CoAl(110) on NaCl(001) (rock salt structure); r2SCAN+rVV10 with HSE06 band edges; Schottky barrier Φn 2.97 eV
hexagonal MoS2(0001)/ZnPdF6(01-12) heterostructure; r2SCAN+rVV10 with HSE06 band edges; valence band offset ΔEv (positive if lower in ZnPdF6) 3.28 eV; conduction band offset ΔEc (positive if lower in ZnPdF6) 0.83 eV
P-4m2 AlGaAs2(001) [zincblende (100)] on I-42d SiO2(001); r2SCAN+rVV10; W_sep 0.74 J/m²; shortest interatomic distance across the interface 1.80 Å; potential step due to the interface dipole -1.72 eV
ZrGe2(010)/NbBO4(110) stack; r2SCAN+rVV10; shortest interatomic distance across the interface 1.97 Å; potential step due to the interface dipole -1.99 eV
Ca(OH)2 (2L); r2SCAN+rVV10 (remark: this method failed a lab check: normal stiffness); interlayer normal stiffness 118.3 GPa/nm
WSi2(001)/Cu2MgSiS4(110) stack; r2SCAN+rVV10; shortest interatomic distance across the interface 2.26 Å; potential step due to the interface dipole 0.62 eV
Ru2B3(10-10) on a CdGeAs2(101) substrate; r2SCAN+rVV10 with HSE06 band edges (remark: this method failed a lab check: a barrier's change between two metals on one substrate); Schottky barrier Φn 0.30 eV; Schottky barrier Φp 0.16 eV
AlPt/a-Al2O3 stack; r²SCAN (remark: a learned potential made the glass; this method failed a lab check: effective work function on HfO₂); effective workfunction Φ_eff 4.288 eV